Computed values

Within transition-state theory on r2SCAN+rVV10, the reaction HfCp2Me2 → Hf(C5H5)2Me* + Me* (HfCp2Me2 = bis(cyclopentadienyl)dimethylhafnium) at a full inhibitor layer of 3-hexyne (bound by hexyne → C6H9* + ½ H2; 3.4 per nm²), less one molecule per cell, on bare tungsten(110) (supercell area 1.48 nm², p_gas = 10 Pa) (remark: not checked against measurements; from a constrained structure, not a true saddle; other bonds change too; with estimated vibrations) is found to have a log10(k_rev/s⁻¹) at 250 °C of -1.2. Within transition-state theory on r2SCAN+rVV10, the reaction O-H* + AlMe2(OiPr) → O-AlMe2* + iPrOH (AlMe2(OiPr) = isopropoxodimethylaluminium) on Cu2O(100) with 5.6 bridging OH per 100 Å² (model for the native oxide on copper) (supercell area 1.43 nm², p_gas = 10 Pa) (remark: this method missed its lab check on sticking probabilities) is found to have a log10(k_rev/s⁻¹) at 250 °C of 6.8 and a log10 of the reactive sticking coefficient at 250 °C of 0.0. Within transition-state theory on rev-vdW-DF2//r2SCAN+rVV10, the reaction pyridine → C5H5N(H)* (in which the surface's O-H bond parts, with what it took from the surface in brackets) on amorphous Ta2O5 with 4.7 OH per nm² (1.27 nm² cell, gas at 10 Pa) (remark: this method missed its lab check on sticking probabilities; from a constrained structure, not a true saddle; one patch of a glass that a learned potential made; the product isn't quite the equation's; the slab has a lower form; with estimated vibrations) is found to have a log10(k_rev/s⁻¹) at 250 °C of 12.3. Within transition-state theory on HSE06-D3(BJ)//r2SCAN+rVV10, the reaction O-H* + Mo(NtBu)2(NMe2)2 → O-Mo(NtBu)2(NMe2)* + HNMe2 (Mo(NtBu)2(NMe2)2 = bis(tert-butylimido)bis(dimethylamido)molybdenum) at a full inhibitor layer of acetylacetone (enol) (bound by Hacac + OH* → C5H7O2* + H2O; 3.6 per nm²), less one molecule per cell, on amorphous Al2O3 film surface with an areal OH density of 7.2/nm² (supercell area 1.11 nm², p_gas = 10 Pa) (remark: not checked against measurements; a lower path may exist; one patch of a glass that a learned potential made; the slab has a lower form; with estimated vibrations) is found to have a log10(k_rev/s⁻¹) at 250 °C of 9.5 and a log10 of the reactive sticking coefficient at 250 °C of -22.0. The reaction Ru(EtCp)2 → C14H17Ru* + H* (by C-H scission, on the surface's metal atoms; Ru(EtCp)2 = bis(ethylcyclopentadienyl)ruthenium) at a full inhibitor layer of hexamethyldisilazane (bound by SiMe3(NHSiMe3) → Si2C6H18N* + ½ H2; 1.7 per nm²), less one molecule per cell, on bare TiN(100) (1.78 nm² cell, gas at 10 Pa) was studied in transition-state theory on r2SCAN+rVV10 (remark: not checked against measurements; from a constrained structure, not a true saddle; its electronic state is in doubt; other bonds change too; with estimated vibrations), where its log10(k_rev/s⁻¹) at 250 °C equals 12.2. Within transition-state theory on rev-vdW-DF2//r2SCAN+rVV10, the reaction Ta(NMe2)5 → C10H29N5Ta* + H* (by C-H scission; Ta(NMe2)5 = pentakis(dimethylamido)tantalum) at a full inhibitor layer of acetylacetone (enol) (bound by Hacac → C5H7O2* + ½ H2; 2.7 per nm²) on bare Cu(111) (1.48 nm² cell, gas at 10 Pa) (remark: not checked against measurements; a product has no bond to the surface, and might desorb; an unconfirmed saddle; the inhibitors move aside, over an unknown barrier; with estimated vibrations) is found to have a log10(k_rev/s⁻¹) at 250 °C of 6.1. Within transition-state theory on HSE06-D3(BJ)//r2SCAN+rVV10, the reaction O-H* + MoF6 → O-MoF5* + HF on amorphous Si2N2O functionalized with NH2 at 1.7/nm², OH at 3.4/nm² and NH at 3.4/nm² (supercell area 1.18 nm², p_gas = 10 Pa) (remark: r2SCAN+rVV10 missed its lab check on sticking probabilities; its edge-sharing tetrahedra may be unusually reactive; one patch of a glass that a learned potential made; the slab has a lower form) is found to have a log10(k_rev/s⁻¹) at 250 °C of 2.3 and a log10 of the reactive sticking coefficient at 250 °C of -2.3. The reaction Hf(NMe2)4 → C8H23HfN4* + H* (by C-H scission; Hf(NMe2)4 = tetrakis(dimethylamido)hafnium) at a full inhibitor layer of ethanethiol (bound by EtSH → C2H5S* + ½ H2; 6.3 per nm²) on bare Ru(0001) (1.57 nm² cell, gas at 10 Pa) was studied in transition-state theory on optB88-vdW//r2SCAN+rVV10 (remark: not checked against measurements; a product has no bond to the surface, and might desorb; with estimated vibrations), where its log10(k_rev/s⁻¹) at 250 °C equals -0.6. The reaction O-H* + Ru(PhEt)(Et-chd) → O-Ru(PhEt)(Et-chd·H)* (Ru(PhEt)(Et-chd) = (1-ethyl-1,4-cyclohexadiene)(ethylbenzene)ruthenium) at a full inhibitor layer of (dimethylamino)trimethylsilane (bound by SiMe3(NMe2) + H* → SiC3H9* + C2H7N; 2.8 per nm²) on amorphous SiO2 film surface with an areal OH density of 4.1/nm² (supercell area 1.45 nm², p_gas = 10 Pa) was studied in transition-state theory on ωB97M-V//r2SCAN+rVV10 (remark: not checked against measurements; a higher saddle may lie on the way; a spectator ligand has slipped on or left its metal; an unconfirmed saddle; one patch of a glass that a learned potential made; the slab has a lower form; with estimated vibrations), where its log10(k_rev/s⁻¹) at 250 °C equals 4.2. Within transition-state theory on rev-vdW-DF2//r2SCAN+rVV10, the reaction Ru(EtCp)2 → C14H17Ru* + H* (by C-H scission; Ru(EtCp)2 = bis(ethylcyclopentadienyl)ruthenium) at a full inhibitor layer of aniline (bound by aniline + OH* → C6H6N* + H2O; 3.6 per nm²) on wz-CoO(0001) with 5.7 bridging OH nm⁻², as a model of the native oxide on cobalt (supercell area 1.40 nm², p_gas = 10 Pa) (remark: not checked against measurements; an unconfirmed saddle; other bonds change too; this method nearly closes the oxide's gap; with estimated vibrations) is found to have a log10(k_rev/s⁻¹) at 250 °C of 7.8. Within transition-state theory on ωB97M-V//r2SCAN+rVV10, the reaction [C4H4N]* + HfCl4 → Cl* + [C4H4N]HfCl3 at a full inhibitor layer of pyrrole (bound by pyrrole + OH* → C4H4N* + H2O; 3.3 per nm²), less one molecule per cell, on amorphous HfO2 film surface with an areal OH density of 6.7/nm² (supercell area 1.19 nm², p_gas = 10 Pa) (remark: not checked against measurements; from a constrained structure, not a true saddle; in the adsorbed product the ligand only bridges to the surface; one patch of a glass that a learned potential made; the products lie above the transition state; with estimated vibrations) is found to have a log10(k_rev/s⁻¹) at 250 °C of 11.3. Within transition-state theory on optB88-vdW//r2SCAN+rVV10, the reaction N-H* + SiHCl3 → N-SiHCl2* + HCl on amorphous Si3N4 with 4.3 NH2 and 4.3 NH per 100 Å² of surface (supercell area 1.16 nm², p_gas = 10 Pa) (remark: r2SCAN+rVV10 missed its lab check on sticking probabilities; its edge-sharing tetrahedra may be unusually reactive; one patch of a glass that a learned potential made; the adsorbed by-product has given its proton to another atom; the slab has a lower form) is found to have a log10(k_rev/s⁻¹) at 250 °C of 7.5. The reaction O-H* + MoCl5 → O-MoCl4* + HCl at a full inhibitor layer of bis(dimethylamino)dimethylsilane (bound by SiMe2(NMe2)2 + 2 H* → SiC4H13N* + C2H7N; 2.0 per nm²), less one molecule per cell, on amorphous WO3 with 4.1 OH/nm² (model of the native oxide on W) (supercell area 1.46 nm², p_gas = 10 Pa) was studied in transition-state theory on r2SCAN+rVV10 (remark: not checked against measurements; a product has no bond to the surface, and might desorb; a structure isn't fully relaxed; a surface atom is drawn up, over an unknown barrier; from a constrained structure, not a true saddle; one patch of a glass that a learned potential made; with estimated vibrations), where its log10(k_rev/s⁻¹) at 400 °C equals 10.6. Within transition-state theory on rev-vdW-DF2//r2SCAN+rVV10, the reaction Mo(NMe2)4 → C8H23MoN4* + H* (by C-H scission; Mo(NMe2)4 = tetrakis(dimethylamido)molybdenum) at a full inhibitor layer of butanethiol (bound by BuSH → C4H9S* + ½ H2; 5.9 per nm²), less one molecule per cell, on bare Mo(110) (1.54 nm² cell, gas at 10 Pa) (remark: not checked against measurements; a higher saddle may lie on the way; a product has no bond to the surface, and might desorb; an unconfirmed saddle; with estimated vibrations) is found to have a log10(k_rev/s⁻¹) at 250 °C of -10.5. The reaction Hf(NMe2)4 → C8H23HfN4* + H* (by C-H scission; Hf(NMe2)4 = tetrakis(dimethylamido)hafnium) at a full inhibitor layer of 3-hexyne (bound by hexyne → C6H9* + ½ H2; 3.0 per nm²) on bare platinum(111) (supercell area 1.67 nm², p_gas = 10 Pa) was studied in transition-state theory on optB88-vdW//r2SCAN+rVV10 (remark: not checked against measurements; a product has no bond to the surface, and might desorb; with estimated vibrations), where its log10(k_rev/s⁻¹) at 250 °C equals 9.2. Within transition-state theory on r2SCAN+rVV10, the reaction O-H* + Ti(NMe2)4 → O-Ti(NMe2)3* + HNMe2 (Ti(NMe2)4 = tetrakis(dimethylamido)titanium) at a full inhibitor layer of aniline (bound by aniline + OH* → C6H6N* + H2O; 2.7 per nm²) on amorphous TiO2 film surface with an areal OH density of 4.1/nm² (supercell area 1.46 nm², p_gas = 10 Pa) (remark: not checked against measurements; a surface atom is drawn up, over an unknown barrier; one patch of a glass that a learned potential made; the top may be a constrained point on the way into the layer; with estimated vibrations) is found to have a log10(k_rev/s⁻¹) at 250 °C of 4.6. The reaction SiMe3(NMe2) → C5H14NSi* + H* (by C-H scission; SiMe3(NMe2) = (dimethylamino)trimethylsilane) on Co(0001) with 1 ML of H in fcc hollow sites (supercell area 0.84 nm², p_gas = 10 Pa) was studied in transition-state theory on rev-vdW-DF2//r2SCAN+rVV10 (remark: this method missed its lab check on sticking probabilities; another reaction may be faster; its electronic state is in doubt), where its log10(k_rev/s⁻¹) at 250 °C equals 10.1.